DFT results

Task: estimate the HSE06 result for orthorhombic Ta3O8 (space group Pmma) (+1.5% [010] uniaxial strain).
Answer: theoretical band gap 0.00 eV

Q: What does PBEsol give for Rh5Cu (space group P-3m1)?
A: The energy of formation is 0.03 eV per atom.

Q: What does r2SCAN give for tetragonal NbCo3Ge2 (space group P4/mmm)?
A: The density of states within about 0.2 eV of the Fermi level is 0.577 states/eV per atom, the spin polarisation near the Fermi level is 15.80 % and the largest spin moment on one atom is 0.798 μB.

Q: What does WC give for alpha-AgAlO2 (-1.5% [11-20] uniaxial strain) (remark: doubtful)?
A: The hole mass (harmonic mean over directions) is 1.141 m_e.

Q: What does MS-PBEl give for trigonal ZrTi3Se6Te2 (space group P3m1) (remark: doubtful: it includes the strain energy of another functional's geometry)?
A: The energy of formation is -1.09 eV per atom.

Task: estimate the r2SCAN result for M'-LuTaO4 (space group P2/c) (+1.5% biaxial strain in the (010) plane, other dimensions held).
Answer: hole mass (harmonic mean over directions) 1.416 m_e, median energy of the optical transitions 9.107 eV, energy relative to the unstrained cell 6.719 meV/atom and mean in-plane stress, positive in tension 6.577 GPa

Task: estimate the r2SCAN result for tetragonal NbRu3 (space group I4/mmm) (-3.6% [001] uniaxial strain).
Answer: volume 14.5 Å³ per atom

Task: estimate the HSE06 result for tetragonal CrRh6Sn (space group P4/mmm).
Answer: net moment 0.19 μB per atom